First-principles data

## organosilicate glass (SiCOH) with one methyl group to three Si (modelled as Si30C10O55H30), one H2 molecule, at one cell's lowest site, centred 2.97 Å from the nearest atom of the undisturbed glass, closest contact H to O 2.78 Å
r²SCAN on r²SCAN+rVV10 geometries results
remark: not checked against measurements; the glass is a bond-switching model
incorporation energy E_inc (free-gas reference, negative means bound): -0.04 eV

## shorted Hf₀.₅Zr₀.₅O₂-based FeCAP (Pca21 phase, (111) orientation) with VN(111) electrodes terminated by nitrogen, 6 cation planes thick, ordered alloy, rock-salt VN strained to fit the film, abrupt single-domain model, polarization counted from cubic fluorite, at the interface that the polarization points away from
r²SCAN+rVV10 results
remark: not checked against measurements; the electrode is strained by up to 6.9%; an electrode reconstructed
d_int (last cation plane of the film to first plane of the electrode): 3.39 Å
vertical buckling in the electrode's terminating layer at the interface: 0.18 Å
net Bader charge on the half of the electrode adjacent to the interface: 0.82 e/nm²
⟨q_Bader⟩ of the film's outermost O atoms: -1.28 e
maximum height of the film's O atoms above its outermost cation plane: 1.12 Å

## SiO₂ on 4H-SiC(0001) and (000-1) (model 4), C atom (bonded to 1 C at 1.64 Å and 3 Si at 1.90 to 1.93 Å; 2.6 Å from the defect's centre; 1.3 Å into the 4H-SiC from the interface at the Si face (0001) of 4H-SiC) at a regular C-C bond with added H (charge +1; 0.2 Å into the 4H-SiC from the interface at the Si face (0001) of 4H-SiC) in a stack
PBEsol ΔSCF on HSE06 geometries results
remark: atoms' shifts narrowly missed their lab check; one small model of the interface; the passivant doesn't stay bonded at the defect
ΔBE (C 1s, same atom, with defect minus without): 0.39 eV
C 1s core-level shift in the initial-state approximation, with respect to the same atom in the absence of the defect: 0.40 eV
final-state contribution to the C 1s core-level shift relative to the same atom without the defect: -0.01 eV

## reaction Ir(EtCp)(cod)* → Ir(EtCp)* + cod* on Si-terminated IrSi(011) (axes b < a < c), cod: 1,5-cyclooctadiene
r²SCAN+rVV10//rev-vdW-DF2 results
remark: the same calculation in rev-vdW-DF2 missed its lab check; the path may rise further; the barrier may be far too high, as the path may not begin at the reactant's lowest pose; only an estimate, as no saddle converged
energy barrier for the surface reaction from the adsorbed initial state: 0.65 eV
E_TS relative to the gas-phase reactant: -1.00 eV